Simulation summary

1. UNaK<sub>2</sub>Cl<sub>6</sub> (P2<sub>1</sub>/c, #14): r2SCAN+U site-projected magnetic moment of U 2.72 Bohr magnetons